Simulation summary

Compound & Space group & System & Theory & Remark & Electron effective mass [m_e] \\
\hline
tetragonal Ba1 O6 Pb2 Ti1 & P4mm & - & DFT-PBEsol & - & 0.25 \\
triclinic C₂₈H₂₄N₂O₄S₄ & P1̄ & 2 GPa & r²SCAN+D4 & - & 1.66 \\
monoclinic As1 Cs1 H1 & C2/m & - & DFT-HSE06 & - & 0.44 \\
CaOF & C2/m & - & LAK & - & 1.23 \\
triclinic Br14 C20 N4 & P1̄ & 3 GPa & r²SCAN+D3(BJ) & - & 1.50 \\
BaSrZr2O6 & Amm2 & - & DFT-PBEsol & doubtful: the result may have an error that comes from the set-up or the analysis & 0.58 \\
triclinic C₁₄H₁₄N₄O₆ & P1̄ & - & DFT (LDA) & - & 4.15 \\
CdHg3Zn3S7 & R3m & - & WC & - & 0.07 \\
trigonal Ca3 O14 Sc3 Sn2 Ta1 & P321 & - & DFT-r2SCAN & - & 0.58 \\
orthorhombic ordered K₀.₅Na₀.₅CuS & Pmma & Cm-type order, 57% pairs of dissimilar atoms & DFT-r2SCAN & - & 0.18 \\
tetragonal Br2 H1 K1 & I4/mcm & [001], [100] shear strain component = +4.5% & BEEF-vdW & - & 0.38 \\
SbGa3Se4Te2 & Cm & - & DFT-PBEsol & - & 0.46 \\